Calculated properties

According to r2SCAN molecular dynamics, a recoiling Si atom in SiGe [F-43m] (bonded to 4 Ge, 144-atom cell at 0 K, kicked about 3° off [111], 3° from pointing at a bonded neighbour, on a line that passes 0.1 Å from the Ge atom 2.4 Å ahead) (remark: not checked against measurements; from the kinematics of one head-on collision with a free atom) has a threshold Xe ion energy for any lasting displacement damage of 25.8 eV and an electron beam energy threshold for any lasting displacement damage of 165 keV.